First-principles data

## freestanding (110)-oriented film of rocksalt AlN (Fm-3m, 12 cation layers thick), adsorbate-free
r²SCAN+rVV10 results
remark: not checked against measurements
tensile (+) or compressive (−) surface stress along the cell's 2.85 Å axis: -8.62 N/m
surface stress f_⊥ (perpendicular to the 2.85 Å cell edge, positive for tension): 10.98 N/m
magnitude of the surface stress f_xy (x along the 2.85 Å cell edge): 0.01 N/m